{"compound": "ZrTi3Si4", "space_group": "Pm", "method": "PBEsol", "volume [Å^3/atom]": 15.3}
{"compound": "Mg2HfSnO6", "space_group": "P4/mmm", "method": "PBEsol", "calculated energy gap [eV]": 0.83}